stannite-type Cu₂ZnSiTe₄, +1.6% biaxial strain in the (001) plane / DFT (PBEsol) / energy relative to the unstrained cell: 2.771 meV/atom / mean in-plane stress, positive in tension: 1.082 GPa